Calculated properties

Calculations on TiCrSi3C5 (P3m1, trigonal) with HSEsol yield a volume of 10.9 Å³ per atom.
With HSE06 hybrid DFT, we obtain for the Ti-Pd-Zn compound TiPd2Zn3 (P4mm, tetragonal) a volume of 14.8 Å³ per atom.
Calculations on the W-Al compound W2Al (I4/mcm, tetragonal) with HSE12s yield a lowest q = 0 optical phonon frequency ν_opt (minus sign if imaginary) of 100.8 cm-1.
Calculations on In2Al2PSb2As (Pmm2, orthorhombic) with r²SCAN+D4 yield a hole effective mass (harmonic mean over directions) of 0.154 m_e and an excess enthalpy over a mechanical mixture of Pmm2 In2Al2PAs3 and Pmm2 In2Al2PSb3 of 27.09 meV per atom.
Calculations on the iridium germanide IrGe (P63/mmc, hexagonal) with HISS yield a density of states N(E) averaged over approximately E_F ± 0.4 eV of 0.275 states/eV per atom and a highest phonon frequency at q = 0 for the cell used in the calculation of 237.5 cm-1.
Calculations on the zirconium titanium silicide ZrTiSi (P4/nmm, tetragonal) with HSE06 hybrid DFT yield a volume of 17.5 Å³ per atom.
With HSE06 hybrid DFT, we obtain for the potassium sodium zinc phosphide KNaZn2P2 (P-3m1, trigonal) a calculated electronic band gap of 1.85 eV.
With MACE-MPA-0 (machine-learned potential), we obtain for Y6NbO12 (R-3) a bulk modulus B_0 of 142 GPa.
With DFT (PBEsol), we obtain for Ni3In (Pm-3m) (+2.4% uniaxial strain along [001]) a density of states N(E) averaged over approximately E_F ± 0.2 eV of 1.048 states/eV per atom, a mean magnitude of the group velocity on the Fermi surface of 2.275 10⁵ m/s, a spin polarization P close to the Fermi level of -46.10 %, a highest spin moment of any atom of 0.253 μB, a strain energy of 2.595 meV per atom and a longitudinal stress in uniaxial tension (+) or compression (−) of 2.858 GPa.
With r2SCAN meta-GGA, we obtain for the scandium lead tantalum oxide ScPb2TaO6 (Amm2, orthorhombic) a heat of formation of -2.61 eV atom⁻¹.
Calculations on the silver mercury aluminum telluride AgHg2AlTe4 (I-42m, tetragonal) with r2SCAN meta-GGA yield a volume of 33.0 Å³ per atom.
Calculations on Mg3Hf2ZrIr3Al3 (Imm2) with DFT (PBEsol) yield a mean high-frequency relative permittivity of 18.61 and a zero-frequency electronic refractive index (directional average) of 4.314.